Crystal  Space group  System  Method  Remark  Result
Co2Ru4Ni6Cu3  C2/m  -0.75% uniaxial strain along [010]  N12  -  theoretical energy band gap 0.00 eV
In₆S₂Se₂Te₅  C2/m  -  r2SCAN+D3(BJ)  -  enthalpy of formation -0.51 eV per atom
InC₄S₂F₂  P1̄  -  rMS-RPBEl  doubtful: it includes the strain energy of another functional's geometry  enthalpy of formation -0.22 eV per atom
La₆UO₁₂  R3̄  +0.5% biaxial strain in the (0001) plane  PBEsol  -  theoretical energy band gap 2.03 eV
AuAg₂Sn₄  C2/m  -  PET-OMat-S (machine-learned potential)  without LO-TO splitting  highest Γ-point phonon frequency 138 1/cm
ordered Ga₀.₅Al₀.₅Se  P6̄m2  -  vdW-DF-C09  -  V/N 24.6 Å³/atom
C₅H₁₀N₂NiO₈  P1̄  at 4 GPa  r2SCAN+rVV10+SOC  -  largest local spin magnetic moment μ_spin 1.684 μB; maximum magnitude of the site-projected orbital moment 0.078 μB
Y3TlC  Pm-3m  on the lattice of Sc3TlC  PBEsol  -  K_0 183 GPa
In₂Ga₂Se₃S  Fmm2  -  mBEEF  doubtful: it includes the strain energy of another functional's geometry  enthalpy of formation -0.49 eV per atom
Pt₄Cd₃Al  I4/mmm  -  SevenNet-0 (machine-learned potential)  -  G_Hill 15.95 GPa; VRH-averaged elastic modulus E 46.21 GPa; stiffness matrix element C11 168.5 GPa; stiffness matrix element C12 136.6 GPa; stiffness matrix element C13 163.6 GPa; stiffness matrix element C33 185.6 GPa
CdHgZn2Te4  Pm  +1.2% biaxial strain in the (001) plane  PBEsol  doubtful: the gap is so narrow that the bands may be inverted  orientationally averaged effective hole mass (harmonic average) 0.084 m_0
Sc2PSbO8  Cmmm  -  r2SCAN  -  crystallographic density D_x 4.809 g/cc; average nearest-neighbor distance 1.831 Å; unit-cell edge length a 6.416 Å; b 6.692 Å; c 5.961 Å; average P-site bond length (6 nearest neighbors) 1.747 Å
Al₂SSeTe  Cm  -  PBEsol  -  Debye temperature (elastic) 243.0 K; orientationally averaged effective hole mass (harmonic average) 0.676 m_0
SrV3O8  P21/m  -  PBEsol  -  largest local spin magnetic moment μ_spin 0.517 μB
zinc-blende PbTe  F-43m  -  LDA  doubtful: the cell is unstable against strain in DFT  stiffness matrix element C11 30.96 GPa; stiffness matrix element C12 30.15 GPa; stiffness matrix element C44 -8.12 GPa
Cd4Se3Te  R3m  -  evGW0@r2SCAN  -  theoretical E_g^dir 1.079 eV
FeO₂Cl  C2/m  -  PBEsol  -  density of states within about 0.4 eV of the Fermi energy 0.625 states/eV per atom; spin polarization near E_F -13.56 %; largest local spin magnetic moment μ_spin 3.316 μB
Ti3Ag3Au  Cmmm  -2.4% biaxial strain in the (010) plane  PBEsol  -  net spin moment 0.09 μB per atom
Mo₂Ag₂CoAl₃  P4mm  -  PET-OMat-S (machine-learned potential)  -  K_0 136 GPa
ordered Sn₀.₅Si₀.₅O₂  R3m  -  HSE06  doubtful: the cells may differ in a second way, such as a distortion that only some of them made, so their differences needn't come from the stated change  V/N 19.3 Å³/atom
LiAgIn2Se4  I-4  -  GLLB-SC  -  theoretical energy band gap 1.94 eV
Na₅CuN₂  I4/mmm  at 2 GPa  vdW-DF3-opt1  -  density of states within about 0.2 eV of the Fermi energy 0.380 states/eV per atom
spinel ZnTi₂O₄  -  +2% biaxial strain in the (111) plane  r2SCAN  -  unit-cell edge length a 8.507 Å; crystallographic density D_x 4.864 g/cc; average nearest-neighbor distance 1.994 Å; distance from oxygen to the closest atom in its first coordination shell 1.970 Å; longest O–neighbour distance in the first coordination sphere 2.060 Å; out-of-plane strain normal to (111) -2.376 %
CsCl-type cobalt monosilicide  Pm3̄m  -0.5% uniaxial strain along [111]  PBEsol+SOC  -  net spin moment 0.24 μB per atom
CoReAs₂  P6₃/mmc  -  HSE06  -  K_0 202 GPa
disilicon hexabromide  R3̄  on the lattice of SiI3  PBEsol+D3  -  m_e* 1.10 m_0
MgBeCd₄S₆  Cm  -  PBEsol  -  enthalpy of formation -0.81 eV per atom
Na2AgAuTe2  Amm2  -  PET-OMat-S (machine-learned potential)  -  V/N 27.6 Å³/atom
Heusler ScPt₂Al  -  -  r2SCAN  -  density of states within about 0.2 eV of the Fermi energy 0.415 states/eV per atom; mean carrier speed at the Fermi energy 7.766 10⁵ m/s
Fe₇Co₂Al₃  Immm  Immm order with 67% unlike pairs  PBEsol  -  enthalpy of formation -0.17 eV per atom
ordered Mo₀.₂₅W₀.₇₅Te₂  Imm2  +2% biaxial strain in the (010) plane, other dimensions held  rev-vdW-DF2  -  m_e* 0.62 m_0
ZnSiCl₆  R3̄  -  LDA  -  m_e* 0.51 m_0